Computed values

LaScAgGa (110) surface (F-43m), 12.6 Å film by DFT-HSE06 -> mean density of states in a window of roughly ±0.2 eV centred on EF 0.569 states/eV per atom
PtCuTe4 (P2/m), neutral Te vacancy (next to 1 Cu and 2 Pt), 48-atom cell, from the pure elements by DFT-HSE06 (remark: doubtful: it includes the strain energy of another functional's geometry) -> ΔEf 0.87 eV
Y8Te (P-62m), neutral Y vacancy (13-fold site), 27-atom cell, Y-rich by DFT-HSE06 (remark: doubtful: it includes the strain energy of another functional's geometry) -> ΔEf 2.32 eV
ordered NiGe0.5Si0.5 (010) surface (Pmc21), 16.9 Å film by DFT-PBEsol -> surface energy γ 2.25 J/m^2
YbPb (101) surface (P4/mmm), 8.3 Å film by DFT-PBEsol -> vacuum work function 3.60 eV
Sc3Pd2AlGa3 (P-6) by SevenNet-0 (machine-learned potential) -> bulk modulus K 84 GPa
β-strontium hafnium sulfide (100) surface, 10.6 Å film by DFT-r2SCAN -> surface energy γ 0.67 J/m^2
Bi3InSe6 (P21/m), S substitutional on Se (site 2 of 6), 1 in 24 by DFT-HSE06 -> energy of substitution 0.06 eV
Zr2Sn (I4/mmm) by DFT-HSE06 (remark: doubtful: the average over energy may be far from the value at the Fermi level itself, and can even change the other way) -> mean density of states in a window of roughly ±0.4 eV centred on EF 0.432 states/eV per atom
Sc2In3GaN6 (Pm), neutral In-on-Sc antisite (site 2 of 2), 24-atom cell, from the pure elements by DFT-r2SCAN -> ΔEf 4.43 eV
Ge3Se4 (C2/m) by DFT-r2SCAN -> minimum interatomic distance 2.591 Å
Bi2InO4F (C2/m) by DFT-HSE06 -> ΔEf -1.45 eV atom⁻¹
ordered Sn0.25Ge0.75O2 (C2/m) by M11 -> theoretical maximum gap around the Fermi energy 9.517 eV, theoretical energy gap between occupied and unoccupied states 9.517 eV
Y3GeTe2 (C2/m), (010) surface, 6.3 Å film by DFT-HSE06 (remark: doubtful: it includes the strain energy of another functional's geometry) -> surface energy γ 1.39 J/m^2
Zr6GeSb2 (10-10) surface (P-62m), 13.0 Å film by DFT-HSE06 -> vacuum work function 3.74 eV
YAgSSe (Cmm2) by DFT-PBEsol -> theoretical maximum gap around the Fermi energy 0.931 eV, theoretical energy gap between occupied and unoccupied states 0.931 eV